gas-phase reaction SiHI2OCH3 + CH3OH → SiI2(OCH3)2 + H2 | ωB97M-V//ωB97X-D3(BJ) | reaction enthalpy at 298 K: -106.6 kJ/mol | Gibbs energy of reaction at 100 °C and 1 bar: -85.8 kJ/mol | Gibbs energy of reaction at 200 °C and 1 bar: -80.1 kJ/mol | Gibbs energy of reaction at 300 °C and 1 bar: -74.7 kJ/mol | Gibbs energy of reaction at 400 °C and 1 bar: -69.4 kJ/mol
gas-phase oxidative addition Ir(EtCp)(CO) + SiH4 → IrH(EtCp)(SiH3)(CO) | PW6B95-D3(BJ)//ωB97X-D3(BJ) (remark: the same calculation in ωB97M-V missed its lab check on transition metals' reaction enthalpies; strong spin-orbit coupling is left out) | reaction enthalpy at 298 K: -286.8 kJ/mol
gas-phase protolysis Ti(CH3)2Cp2 + CH3OH → Ti(CH3O)(CH3)2Cp + CpH | ωB97M-V//ωB97X-D3(BJ) (remark: this method missed its lab check on transition metals' reaction enthalpies) | reaction enthalpy at 298 K: -5.6 kJ/mol | Gibbs energy of reaction at 100 °C and 1 bar: -21.5 kJ/mol | Gibbs energy of reaction at 200 °C and 1 bar: -25.1 kJ/mol | Gibbs energy of reaction at 300 °C and 1 bar: -28.6 kJ/mol | Gibbs energy of reaction at 400 °C and 1 bar: -32.0 kJ/mol
gas-phase protolysis Rh(hfac)(CO)2 + (CH3)3CNH2 → Rh((CH3)3CNH)(CO)2 + Hhfac, Hhfac: hexafluoroacetylacetone (enol), hfac: hexafluoroacetylacetonate | ωB97M-V//ωB97X-D3(BJ) (remark: this method missed its lab check on transition metals' reaction enthalpies) | reaction enthalpy at 298 K: 160.9 kJ/mol | Gibbs energy of reaction at 100 °C and 1 bar: 150.3 kJ/mol | Gibbs energy of reaction at 200 °C and 1 bar: 147.8 kJ/mol | Gibbs energy of reaction at 300 °C and 1 bar: 145.4 kJ/mol | Gibbs energy of reaction at 400 °C and 1 bar: 143.0 kJ/mol
gas-phase reaction GeH2(OH)2 + H2O → GeH(OH)3 + H2 | r²SCAN-D4//ωB97X-D3(BJ) | reaction enthalpy at 298 K: -45.6 kJ/mol
reaction Ru(C2H5)(C5H5)(CO)2 + TiCl4 → RuCl(C5H5)(CO)2 + Ti(C2H5)Cl3 in the gas phase | PW6B95-D3(BJ)//ωB97X-D3(BJ) (remark: not checked against measurements) | reaction enthalpy at 298 K: 54.3 kJ/mol
exchange reaction TiH2Br2(g) + SiH4(g) → TiH3Br(g) + SiH3Br(g) | r²SCAN-D4//ωB97X-D3(BJ) (remark: not checked against measurements) | reaction enthalpy at 298 K: 133.9 kJ/mol
gas-phase protolysis Ru(Me-amd)2(CO)2 + HI → Ru(Me-amd)I(CO)2 + HMe-amd, HMe-amd: N,N'-dimethylacetamidine, Me-amd: N,N'-dimethylacetamidinate | PW6B95-D3(BJ)//ωB97X-D3(BJ) (ωB97X-V for some structures) (remark: the same calculation in ωB97M-V missed its lab check on transition metals' reaction enthalpies) | reaction enthalpy at 298 K: -12.5 kJ/mol
gas-phase reaction CpMo(CO)2(CH2CHCH2) + Al(CH3)2Cl → CpMo(CO)2Cl + Al(CH2CHCH2)(CH3)2 | PBE0-D3(BJ)//ωB97X-D3(BJ) (remark: not checked against measurements) | reaction enthalpy at 298 K: 178.8 kJ/mol
gas-phase reaction MoI4 + HCOOH → Mo(HCOO)I3 + HI | CCSD(T)//ωB97X-D3(BJ) (remark: the same calculation in ωB97M-V missed its lab check on transition metals' reaction enthalpies) | reaction enthalpy at 298 K: 31.8 kJ/mol
gas-phase reaction MoBr4 + CH3OH → Mo(CH3O)Br3 + HBr | PBE0-D3(BJ)//ωB97X-D3(BJ) (remark: the same calculation in ωB97M-V missed its lab check on transition metals' reaction enthalpies) | reaction enthalpy at 298 K: 25.3 kJ/mol
exchange reaction ZrH2F2(g) + AlH3(g) → ZrH3F(g) + AlH2F(g) | PW6B95-D3(BJ)//ωB97X-D3(BJ) (remark: not checked against measurements) | reaction enthalpy at 298 K: 53.7 kJ/mol
the gas-phase protolysis Nb((CH3)3CN)(N(CH3)2)3 + N2H4 → Nb((CH3)3CN)(N(CH3)2)2(NH2NH) + HN(CH3)2 | PW6B95-D3(BJ)//ωB97X-D3(BJ) (remark: the same calculation in ωB97M-V missed its lab check on transition metals' reaction enthalpies) | reaction enthalpy at 298 K: -22.4 kJ/mol
exchange reaction Nb(CH3)3Cl2(g) + BH3(g) → NbH(CH3)2Cl2(g) + BH2CH3(g) | r²SCAN-D4//ωB97X-D3(BJ) (remark: not checked against measurements) | reaction enthalpy at 298 K: -25.5 kJ/mol
exchange reaction W(CH3)6(g) + AlH3(g) → WH(CH3)5(g) + AlH2(CH3)(g) | ωB97M-V//ωB97X-D3(BJ) (remark: not checked against measurements) | reaction enthalpy at 298 K: -47.1 kJ/mol | Gibbs energy of reaction at 100 °C and 1 bar: -62.8 kJ/mol | Gibbs energy of reaction at 200 °C and 1 bar: -66.5 kJ/mol | Gibbs energy of reaction at 300 °C and 1 bar: -70.1 kJ/mol | Gibbs energy of reaction at 400 °C and 1 bar: -73.6 kJ/mol
exchange reaction SnH3(CH3)(g) + AlH3(g) → SnH4(g) + AlH2(CH3)(g) | ωB97M-V//ωB97X-D3(BJ) (remark: not checked against measurements) | reaction enthalpy at 298 K: -23.4 kJ/mol | Gibbs energy of reaction at 100 °C and 1 bar: -26.2 kJ/mol | Gibbs energy of reaction at 200 °C and 1 bar: -26.6 kJ/mol | Gibbs energy of reaction at 300 °C and 1 bar: -27.0 kJ/mol | Gibbs energy of reaction at 400 °C and 1 bar: -27.4 kJ/mol
the gas-phase oxidative addition Ir(hfac)(CO)2 + CH3CH2I → Ir(C2H5)(hfac)I(CO)2, hfac: hexafluoroacetylacetonate | r²SCAN-D4//ωB97X-D3(BJ) (remark: the same calculation in ωB97M-V missed its lab check on transition metals' reaction enthalpies; the path may end in a higher isomer of the product) | reaction enthalpy at 298 K: -69.8 kJ/mol
gas-phase reaction GaH(C2H5)2 + H2 → GaH2(C2H5) + C2H6 | PW6B95-D3(BJ)//ωB97X-D3(BJ) | reaction enthalpy at 298 K: -32.5 kJ/mol